Calculated properties

[PBEsol] CsRbLiSb in P21/m: shear modulus (VRH average) = 6.40 GPa, polycrystalline Young's modulus (Hill) = 16.55 GPa, νH = 0.292, longitudinal sound speed in the polycrystalline material = 2.451 km s⁻¹, transverse wave speed cT in a polycrystalline solid = 1.328 km s⁻¹
[PET-OMAD-S (machine-learned potential)] NbAs in I41md: shear modulus (VRH average) = 75.43 GPa, polycrystalline Young's modulus (Hill) = 194.7 GPa, single-crystal elastic constant C11 = 242.3 GPa, single-crystal elastic constant C12 = 146.4 GPa, single-crystal elastic constant C13 = 110.3 GPa, single-crystal elastic constant C33 = 195.9 GPa